Simulation summary

[r²SCANh] tetragonal SnGa16Zn7Ge8N32 (space group I-42m, #121): calculated band gap E_g = 0.86 eV